cubic Co1 O6 Ra2 Re1 (No. 225) by r²SCAN+U → Co 3d orbital occupancy per atom 7.2, occupied Co 3d band center relative to the valence band maximum -4.57 eV, Re 5d orbital occupancy per atom 4.1, occupied Re 5d band center relative to the valence band maximum -6.17 eV, O 2p orbital occupancy per atom 5.1, occupied O 2p band center relative to the valence band maximum -4.44 eV
tetragonal Ga1 Ni5 Si1 (No. 123) by r2SCAN meta-GGA → Si 3p orbital occupancy per atom 3.2, centroid of the occupied Si 3p PDOS (E_F = 0) -4.18 eV
tetragonal C4H8Br4Si (No. 114) by r²SCAN+rVV10 → Si 3p orbital occupancy per atom 1.9, C 2p orbital occupancy per atom 3.4, occupied C 2p band center relative to the valence band maximum -4.03 eV, H 1s orbital occupancy per atom 0.7, occupied H 1s band center relative to the valence band maximum -5.90 eV, Br 4p orbital occupancy per atom 5.1
HfNbMoIr (F-43m) by r2SCAN meta-GGA → Hf 5d orbital occupancy per atom 2.9, centroid of the occupied Hf 5d PDOS (E_F = 0) -3.06 eV, Nb 4d orbital occupancy per atom 4.1, centroid of the occupied Nb 4d PDOS (E_F = 0) -3.04 eV, Mo 4d orbital occupancy per atom 5.5, centroid of the occupied Mo 4d PDOS (E_F = 0) -2.20 eV
NaZnHP2O7 (P-1) by r2SCAN meta-GGA → O 2p orbital occupancy per atom 5.1, occupied O 2p band center relative to the valence band maximum -2.91 eV
monoclinic Ce1 K2 Mg1 S4 (No. 10) by r²SCAN+rVV10 → K 3p orbital occupancy per atom 6.0, occupied K 3p band center relative to the valence band maximum -12.66 eV, Ce 5d orbital occupancy per atom 2.2, Ce 4f orbital occupancy per atom 1.0, occupied Ce 4f band center relative to the valence band maximum -0.58 eV, S 3p orbital occupancy per atom 4.9
hexagonal Au1 Sn1 U1 (No. 194) by r2SCAN meta-GGA → Sn 5s orbital occupancy per atom 1.3, centroid of the occupied Sn 5s PDOS (E_F = 0) -7.85 eV, Sn 5p orbital occupancy per atom 2.9, centroid of the occupied Sn 5p PDOS (E_F = 0) -2.71 eV
tetragonal Sc8 Zn1 (No. 139) by r2SCAN meta-GGA → Sc 3d orbital occupancy per atom 1.9, centroid of the occupied Sc 3d PDOS (E_F = 0) -0.87 eV, Zn 3d orbital occupancy per atom 10, centroid of the occupied Zn 3d PDOS (E_F = 0) -6.71 eV
PdAl2 (I4/mmm) by r2SCAN meta-GGA → Pd 4d orbital occupancy per atom 9.3, centroid of the occupied Pd 4d PDOS (E_F = 0) -4.60 eV, Al 3p orbital occupancy per atom 2.2, centroid of the occupied Al 3p PDOS (E_F = 0) -4.71 eV
MnCoSn4 (I422) by r2SCAN meta-GGA → Sn 5p orbital occupancy per atom 2.6, centroid of the occupied Sn 5p PDOS (E_F = 0) -3.80 eV
La4PtAu3 (Pmm2) by r2SCAN meta-GGA → Au 5d orbital occupancy per atom 9.5, centroid of the occupied Au 5d PDOS (E_F = 0) -5.06 eV
AgSeS5 (P-1) by r²SCAN+rVV10 → Ag 4d orbital occupancy per atom 9.7, occupied Ag 4d band center relative to the valence band maximum -3.78 eV, Se 4p orbital occupancy per atom 4.3, occupied Se 4p band center relative to the valence band maximum -2.92 eV, S 3p orbital occupancy per atom 4.1, occupied S 3p band center relative to the valence band maximum -3.57 eV
triclinic Na6Co(SO4)4·4H2O (No. 2) by r²SCAN+U → O 2p orbital occupancy per atom 5.0, occupied O 2p band center relative to the valence band maximum -3.17 eV
tetragonal Al1 Mn2 Si1 (No. 139) by r2SCAN meta-GGA → Mn 3d orbital occupancy per atom 5.9, centroid of the occupied Mn 3d PDOS (E_F = 0) -2.50 eV, Al 3p orbital occupancy per atom 2.4, centroid of the occupied Al 3p PDOS (E_F = 0) -4.66 eV, Si 3p orbital occupancy per atom 3.1, centroid of the occupied Si 3p PDOS (E_F = 0) -4.48 eV
tetragonal Ga2 Ru1 V5 (No. 115) by r2SCAN meta-GGA → Ga 4p orbital occupancy per atom 2.6, centroid of the occupied Ga 4p PDOS (E_F = 0) -3.00 eV
tetragonal Co1 Ge1 Ni1 O4 (No. 91) by r²SCAN+U → Ni 3d orbital occupancy per atom 8.2, occupied Ni 3d band center relative to the valence band maximum -2.72 eV, Co 3d orbital occupancy per atom 7.2, occupied Co 3d band center relative to the valence band maximum -2.81 eV, Ge 4s orbital occupancy per atom 0.6, occupied Ge 4s band center relative to the valence band maximum -8.48 eV
monoclinic C3 Cr2 Mn4 Zn3 (No. 15) by r2SCAN meta-GGA → Cr 3d orbital occupancy per atom 5.2, centroid of the occupied Cr 3d PDOS (E_F = 0) -2.47 eV, Mn 3d orbital occupancy per atom 5.7, centroid of the occupied Mn 3d PDOS (E_F = 0) -2.75 eV, Zn 3d orbital occupancy per atom 10, centroid of the occupied Zn 3d PDOS (E_F = 0) -7.36 eV
orthorhombic C5H6N2O2 (No. 72) by r²SCAN+rVV10 → N 2p orbital occupancy per atom 3.4, occupied N 2p band center relative to the valence band maximum -5.55 eV
cubic In1 Mg8 Sn4 (No. 221) by r2SCAN meta-GGA → Sn 5p orbital occupancy per atom 4.3, centroid of the occupied Sn 5p PDOS (E_F = 0) -2.95 eV
cubic Ge3 O8 Zn2 (No. 212) by r2SCAN meta-GGA → Zn 3d orbital occupancy per atom 9.9, occupied Zn 3d band center relative to the valence band maximum -3.86 eV, Ge 4s orbital occupancy per atom 0.6, occupied Ge 4s band center relative to the valence band maximum -7.49 eV, Ge 4p orbital occupancy per atom 0.9, occupied Ge 4p band center relative to the valence band maximum -4.35 eV
monoclinic La2 Ni3 Si2 (No. 12) by r2SCAN meta-GGA → La 5d orbital occupancy per atom 2.4, centroid of the occupied La 5d PDOS (E_F = 0) -2.08 eV, La 4f orbital occupancy per atom 0.2, centroid of the occupied La 4f PDOS (E_F = 0) -1.61 eV, Ni 3d orbital occupancy per atom 8.9, centroid of the occupied Ni 3d PDOS (E_F = 0) -1.99 eV
orthorhombic Ag1 Ba2 Cu1 (No. 26) by r2SCAN meta-GGA → Ba 5p orbital occupancy per atom 6.0, centroid of the occupied Ba 5p PDOS (E_F = 0) -14.40 eV, Cu 3d orbital occupancy per atom 9.9, centroid of the occupied Cu 3d PDOS (E_F = 0) -2.67 eV, Ag 4d orbital occupancy per atom 9.9, centroid of the occupied Ag 4d PDOS (E_F = 0) -5.09 eV
hexagonal In1 Ir1 Sc1 (No. 189) by r2SCAN meta-GGA → Sc 3d orbital occupancy per atom 1.8, centroid of the occupied Sc 3d PDOS (E_F = 0) -2.08 eV, Ir 5d orbital occupancy per atom 8.1, centroid of the occupied Ir 5d PDOS (E_F = 0) -2.43 eV, In 5s orbital occupancy per atom 1.2, centroid of the occupied In 5s PDOS (E_F = 0) -6.18 eV
tetragonal Nb1 Ni9 Sc2 (No. 123) by r2SCAN meta-GGA → Sc 3d orbital occupancy per atom 2.1, centroid of the occupied Sc 3d PDOS (E_F = 0) -2.50 eV, Nb 4d orbital occupancy per atom 4.4, centroid of the occupied Nb 4d PDOS (E_F = 0) -3.49 eV, Ni 3d orbital occupancy per atom 8.9, centroid of the occupied Ni 3d PDOS (E_F = 0) -1.89 eV
tetragonal Au1 Cu1 Sn1 (No. 139) by r2SCAN meta-GGA → Cu 3d orbital occupancy per atom 9.8, centroid of the occupied Cu 3d PDOS (E_F = 0) -2.98 eV, Au 5d orbital occupancy per atom 9.6, centroid of the occupied Au 5d PDOS (E_F = 0) -5.26 eV, Sn 5s orbital occupancy per atom 1.7, centroid of the occupied Sn 5s PDOS (E_F = 0) -7.29 eV
Mg4Sn3 (Immm) by r2SCAN meta-GGA → Sn 5s orbital occupancy per atom 1.8, centroid of the occupied Sn 5s PDOS (E_F = 0) -7.25 eV, Sn 5p orbital occupancy per atom 3.5, centroid of the occupied Sn 5p PDOS (E_F = 0) -2.98 eV
monoclinic Al1 Cs1 O7 P2 (No. 14) by r2SCAN meta-GGA → O 2p orbital occupancy per atom 5.1, occupied O 2p band center relative to the valence band maximum -3.02 eV
hexagonal Cl3 Pu1 (No. 176) by r²SCAN+U → Pu 6d orbital occupancy per atom 1.8, Pu 5f orbital occupancy per atom 5.2, occupied Pu 5f band center relative to the valence band maximum -0.89 eV, Cl 3p orbital occupancy per atom 5.3, occupied Cl 3p band center relative to the valence band maximum -2.82 eV
monoclinic Al5 Ga6 (No. 12) by r2SCAN meta-GGA → Ga 4s orbital occupancy per atom 1.2, centroid of the occupied Ga 4s PDOS (E_F = 0) -5.65 eV, Ga 4p orbital occupancy per atom 1.9, centroid of the occupied Ga 4p PDOS (E_F = 0) -4.06 eV, Al 3p orbital occupancy per atom 1.9, centroid of the occupied Al 3p PDOS (E_F = 0) -4.64 eV
Sc6BiP2S3 (C2/m) by r2SCAN meta-GGA → Sc 3d orbital occupancy per atom 1.9, centroid of the occupied Sc 3d PDOS (E_F = 0) -3.23 eV, Bi 6s orbital occupancy per atom 1.6, centroid of the occupied Bi 6s PDOS (E_F = 0) -11.56 eV, Bi 6p orbital occupancy per atom 3.9, centroid of the occupied Bi 6p PDOS (E_F = 0) -2.80 eV
tetragonal Mo1 Ni3 Pt12 (No. 123) by r2SCAN meta-GGA → Mo 4d orbital occupancy per atom 5.1, centroid of the occupied Mo 4d PDOS (E_F = 0) -3.60 eV, Ni 3d orbital occupancy per atom 8.7, centroid of the occupied Ni 3d PDOS (E_F = 0) -1.95 eV, Pt 5d orbital occupancy per atom 8.9, centroid of the occupied Pt 5d PDOS (E_F = 0) -3.74 eV
triclinic C15H16Cl2N2Pd (No. 2) by r²SCAN+rVV10 → C 2p orbital occupancy per atom 2.9, occupied C 2p band center relative to the valence band maximum -5.08 eV, Cl 3p orbital occupancy per atom 5.5, occupied Cl 3p band center relative to the valence band maximum -1.94 eV